- a-InGaZnO (In:Ga:Zn = 1:3:2), O atom (bonded to 2 Ga and 1 Zn; 2.80 Å from the defect) at interstitial H (charge +1; as a hydroxyl; nearest metals Ga at 2.3 Å, Zn at 2.4 Å, Zn at 2.4 Å, Ga at 2.7 Å and Zn at 2.7 Å): LAK on r2SCAN geometries (remark: such values missed their lab check; a learned potential made the glass) oxygen-17 quadrupolar coupling C_Q 5.93 MHz
- non-crystalline Ga-Zn oxide of metal composition Ga:Zn = 5:1, Ga atom (bonded to 4 O at 1.82 to 1.87 Å) (the higher in coupling of 2 such), defect-free, quenched sample 8: HSE06 on r2SCAN geometries (remark: such values missed their lab check; a learned potential made the glass) NQCC C_Q for Ga-71 11.4 MHz
- P at the Σ19 (331)[1-10] symmetric tilt grain boundary in fcc Cu, substituting for Cu, 3.59 solute atoms per nm²: PBEsol + Landauer transport (remark: the same calculation in r2SCAN missed its lab check on pure metals' clean boundaries; may not be converged) impurity-induced excess boundary resistance (resistance × area) 0.177 fΩ m², specific resistance 0.429 fΩ m², mean electron reflection probability 33.2 %, specific Landauer conductance (per unit area) 0.7730 ×10¹⁵ S/m²
- Re (rhenium) (space group #194), C_{i} diffusion: RPBE on rescaled r2SCAN geometries (remark: the same calculation in r2SCAN missed its lab check on diffusivities) diffusion barrier in the (001) plane without zero-point correction 2.39 eV, migration energy Em within the (001) plane including r2SCAN ZPE 2.35 eV
- β-Si3N4(0001) with 6.0 NH2 and 6.0 NH per nm², reaction N-H* + InCl3 → N-InCl2* + HCl (first ligand exchange), 1.50 nm² cell: RPBE//r2SCAN+rVV10 (remark: r2SCAN+rVV10 missed its lab check on barriers) barrier height ΔE‡ referenced to the adsorbed reactant state 1.29 eV, ΔETS (vs. separated reactants) 0.31 eV, reverse energy barrier starting from an intermediate 0.13 eV, overall ΔE‡ including the desorption step (greatest rise from any state to any that follows it) 1.62 eV
- bare Al(111), reaction Ni(CO)4 → Ni(CO)3* + CO* (dissociative adsorption), 1.10 nm² cell: rev-vdW-DF2//r2SCAN+rVV10 (remark: r2SCAN+rVV10 missed its lab check on barriers; the saddle may be that of another motion) activation energy (largest minimum-to-saddle rise) 0.14 eV, energy of the transition state above the separated reactants -0.35 eV, energy barrier of the reverse step 0.48 eV, overall energy barrier (largest rise from any state to a later one) 0.14 eV
- MgO (magnesium oxide), Ga–vacancy complex (Ga_{Mg}–V_{O}), in its lowest form at each charge: hybrid DFT (HSE06) (remark: not checked against measurements) trap level Et − Ev (0/-) 5.86 eV, pressure coefficient of ε(0/-1) − EV 47 meV/GPa, pressure coefficient of the energy separation from the (0/-1) level up to the CBM 18 meV/GPa
- OH/H-terminated Si(100)-(2×1) (one of each per dimer, all OH on the same side of the dimer row), C atom (in a molecule with no bond to the surface; bonded to 2 N) of intact adsorbed 1,3-dimethylimidazol-2-ylidene, coverage 0.85 per nm²: PBEsol ΔSCF on r2SCAN+rVV10 geometries (remark: not checked against measurements; the surface is metastable, as it has a lower form; at best metastable, as a reacted form is lower; less sure, as electrons probably drifted into a level that the hole pulls down) C 1s binding energy shift with respect to the C atom bonded to 2 N in IMe vapour 0.37 eV
- argutite (germanium dioxide), W incorporated on the Ge sublattice, charge +1, spin 1/2, about D2h symmetry, nucleus: W with 6 O at 1.92 to 1.94 Å, part of the defect and with the most spin: PBEsol on HSE06 geometries (remark: transition-metal guests' couplings missed their lab check; much of the isotropic part may be the PAW potential's error; the PAW potential made test molecules' isotropic parts too large; the orbital term is left out, and may be large; the isotropic part lacks core polarization) A_iso(¹⁸³W) -21.2 MHz
- 4H-silicon carbide, Si–F complex (Si_{C}–F_{i}), 4H polytype, charge +1, on the C site with 4 Si at 1.89 Å, atom: Si with 1 F at 1.64 Å and 3 Si at 2.11 to 2.16 Å, part of the defect: HSE06 ΔSCF on r2SCAN geometries (remark: such values missed their lab check; the frozen core may make Si's shifts 10 to 20% too large) Si 2p core-level shift with respect to the site-averaged pristine bulk value -0.97 eV
- Si28B6P4O75 model of BPSG with three B and two P for every 14 Si, reaction P=O + HCl → P(Cl)-OH of one molecule with one P=O bond, at one 1.45 Å bond picked as typical, with the attacked P bonded to O at 1.45, O at 1.56, O at 1.56 and O at 1.58 Å, and the double bond's O to 1 P, with the molecule beside it, before it reacts: r2SCAN+rVV10 (remark: the glass is a bond-switching model) d(P–O) between the attacked P and the double bond's O 1.45 Å, interatomic distance from the attacked P center to the Cl of the reacting molecule 5.92 Å, distance of the transferred hydrogen atom from the molecule's chlorine atom 1.30 Å, distance from the double bond's O to the transferred H 5.59 Å
- aqueous cleavage of the Si-O bond of Si(CH3)2-O in the ring Si(CH3)2O(SiH2O) (a cluster model of a low-k organosilicate) by acid hydrolysis with H3O⁺, 3 further explicit waters, etchant at 1 mol/L, an alternative to the lowest path found, direct path with no adduct: PBE0-D3(BJ)/SMD//B3LYP-D4 (remark: this method missed its lab check; probably too high, as the hydronium must stay beside the bond) largest free energy barrier at 25 °C measured from the reactants or any preceding minimum 55.1 kJ/mol
- CoAl (cobalt aluminide) (space group #221), under a constant hydrostatic pressure of 4 GPa, in tension along [100], other stresses relaxed, stress and strain counted from the hydrostatic state: DFT-PBEsol tensile stress (true) at 1% extension 2.17 GPa, tensile stress (true) at 2.5% extension 4.85 GPa, tensile stress (true) at 5% extension 8.30 GPa, tensile stress (true) at 7.5% extension 11.3 GPa, tensile stress (true) at 10% extension 14.0 GPa, tensile stress (true) at 12.5% extension 15.5 GPa
- InAlP2:Cd (P-4m2, [Cd] = 3.4×10²⁰ cm⁻³, 3.12% of Al sites), ordered alloy, periodic array of neutral dopants, at the undoped r2SCAN lattice, no spin-orbit coupling: TASK on r2SCAN geometries (remark: not checked against measurements) E_VBM − EF 0.131 eV, conduction band minimum relative to the Fermi level 2.667 eV
- Zn2SnO4 (P4122) with Ti at 3.1×10²¹ cm⁻³ on 12.5% of Zn sites, periodic array of neutral dopants, site beside 6 O, at the undoped r2SCAN lattice, no spin-orbit coupling: HSE06 on r2SCAN geometries (remark: not checked against measurements; unreliable, as the coarse k-mesh may polarize the carriers falsely) total spin moment per impurity 1 μ_B, on-site magnetic moment of titanium 0.88 μ_B, spin magnetic moment on the atoms coordinating Ti -0.02 μ_B
- RuAl (ruthenium aluminide) (space group #221), vacancy-mediated migration of Ir, on Ru's site, paired with a vacancy of Ru: RPBE on r2SCAN geometries (remark: the same calculation in r2SCAN missed its lab check) activation energy of diffusion at a fixed vacancy concentration 2.37 eV
- Si4O5N2 on (001) silicon, N vacancy (charge -1; 1.6 Å into the amorphous Si4O5N2 from the interface; nearest its centre are Si at 1.0 Å, Si at 1.5 Å and Si at 2.1 Å) in a stack: PBEsol on HSE06 geometries (remark: atoms' shifts narrowly missed their lab check; one small model of the interface) defect-induced initial-state ΔEB(O 1s) for one atom at a distance of 3.3 Å from the defect center -0.61 eV, defect-induced initial-state ΔEB(Si 2p) for one atom at a distance of 3.6 Å from the defect center -0.84 eV, defect-induced initial-state ΔEB(N 1s) for one atom at a distance of 3.7 Å from the defect center -3.26 eV
- adsorbate-free Ni (111) facet, N atom (in NH2; bonded to 2 H, and to 2 Ni of the surface) of the adsorbed product of the step NH3 → NH2* + H* (NH3 dissociates at a bond to H), coverage 1.20 per nm²: RPBE ΔSCF on r2SCAN+rVV10 geometries (remark: not checked against measurements; the product may have lower forms) EB(N 1s) + Φ(adsorbate-free surface) − EB(N 1s of N bonded to 3 H in gas-phase NH3) -2.82 eV
- amorphous InGaZnO4, O atom (bonded to 1 In, 1 Ga and 2 Zn; 2.48 Å from the defect) at an O vacancy with one H 2.7 Å away (charge -1; as H on metal; the missing O was bonded to 1 In and 2 Zn; the metals nearest to the vacant site are Zn at 1.2 Å, Zn at 1.8 Å, In at 2.3 Å, Ga at 2.9 Å and Ga at 2.9 Å): DFT (r2SCAN) (remark: not checked against measurements; a learned potential made the glass; metals trap two of the electrons, and in HSE06 such forms are almost never as stable as charge +1; without the cell's charged background, about 0.2 eV higher per unit of positive charge; with the core hole its sign may differ) initial-state O 1s core-level binding energy shift relative to the O average in the defect-free film -0.05 eV, change in the atom's initial-state O 1s binding energy on introducing the defect -0.27 eV
- H-Ge(100) surface (2×1, 1 H on each dimer atom), etch step (*Ge)2GeCl2 → the surface without it + GeCl2(g) (GeCl2 leaving; once the site has reacted with 1 HCl), 1.28 nm² cell: r2SCAN+rVV10 (remark: the saddle may be that of another motion; so low a frequency is only rough) lower limit of the transition-state imaginary vibrational frequency 22 cm-1
- Ta5N6 (space group P63/mcm), interstitial Rh: DFT (r2SCAN) (remark: not checked against measurements; the ideal crystal is unstable in this method) solution energy of Rh relative to bulk Rh 3.99 eV
- GaAs (gallium arsenide), Mg–vacancy complex (Mg_{Ga}–V_{As}), charge +1, spin 1/2, about C3v symmetry, nucleus: As with 4 Ga at 2.45 to 2.46 Å, 6.03 Å from the atom with the most spin, mean of 6 alike: hybrid DFT (HSE06) (remark: this charge is never the stable one; not fully relaxed; the isotropic part lacks core polarization; in a test radical the isotropic part was over 25% off the all-electron value) ⁷⁵As principal hyperfine coupling constant of smallest magnitude 13.8 MHz, intermediate-magnitude principal value of the ⁷⁵As hyperfine tensor 14.6 MHz, ⁷⁵As A-tensor principal value A3 (ordered by increasing magnitude) 17.9 MHz
- hexagonal lanthanum oxide (space group #164), Al–Sr complex (Al_{La}–Sr_{La}), charge 0, spin 1/2, about C1 symmetry, nucleus: O with 4 La at 2.38 to 2.47 Å, 2.91 Å from the atom with the most spin: r2SCAN on HSE06 geometries (remark: a lower, rearranged state exists) oxygen-17 quadrupole coupling constant (QCC) -1.01 MHz, atomic spin population (Voronoi partitioning) 0.042 electrons
- non-crystalline In-Zn oxide of metal composition In:Zn = 1:2, O atom (bonded to 1 In and 3 Zn; 2.77 Å from the defect) at an O vacancy holding two H (charge 0; as two H on metals; the missing O was bonded to 2 In and 2 Zn; nearest metals In at 2.1 Å, Zn at 2.2 Å, Zn at 2.4 Å, In at 2.8 Å and Zn at 3.0 Å): HSE06 on r2SCAN geometries (remark: such values missed their lab check; a learned potential made the glass; includes a lasting rearrangement of the glass) oxygen-17 quadrupolar coupling C_Q -1.12 MHz